Calculated properties

scalar-relativistic r²SCAN gives the lanthanum–rhenium neutral-atom pair in isolation (lowest electronic state found) an energy of the second-lowest electron configuration found relative to the lowest at r = 1.8 Å of 0.14 eV, an energy of the second-lowest electron configuration found relative to the lowest at r = 2 Å of 0.52 eV and an energy of the second-lowest electron configuration found relative to the lowest at r = 2.2 Å of 0.34 eV.